First-principles data

Crystal & System & Functional & Remark & Result \\
\hline
low-cristobalite SiO$_2$(101) (single-silanol coverage: 4.9 nm⁻²) & band of the bend of OH bonded to Si (mixed with the bend of CH bonded to two C and Hf; Si-O stretch of O bonded to Hf and Si; the higher in wavenumber of 2 such; one mode per cell) at the reacting site after the step O-H* + Hf(MeCp)2Me(OMe) → O-Hf(MeCp)2(OMe)* + CH4, computational cell 1.6 nm² in area & DFT (PBEsol) & not checked against measurements; another conformer than in r2SCAN+rVV10; the product may have lower forms; rough, from few k-points & infrared intensity (per cell, summed over both in-plane directions) 3.6 km/mol \\
bare Si(100), with buckled dimers (p(2×2)) & band of the rock of CH3 bonded to N (mixed with the bend of CH bonded to two C and Hf; antisymmetric N-C stretch of CH3 bonded to N; the 2nd highest in wavenumber of 3 such; 8 modes per cell) at the reacting site after the step HfCp(NMe2)3 → Hf(C5H5)(NMe2)2* + NMe2*, 1.2 nm² cell & r2SCAN+rVV10 & not checked against measurements; the product may have lower forms & infrared intensity (per cell, field normal to the surface) 4.2 km/mol \\